crystal, space group, functional, result
SrLi4P2, R-3m, PBEsol on HSE06 bands+SOC, electron mobility at 300 K (mean over directions) 67.77 cm²/(V s); electron mobility at 300 K (in the basal plane) 58.61 cm²/(V s); electron mobility at 300 K (along c) 86.09 cm²/(V s); hole mobility at 300 K (mean over directions) 47.37 cm²/(V s); hole mobility at 300 K (in the basal plane) 58.41 cm²/(V s); hole mobility at 300 K (along c) 25.27 cm²/(V s)
SrGeTe2, R-3m, PBEsol on HSE06 bands+SOC, electron mobility at 300 K (mean over directions) 93.64 cm²/(V s); electron mobility at 300 K (in the basal plane) 126.6 cm²/(V s); electron mobility at 300 K (along c) 27.79 cm²/(V s)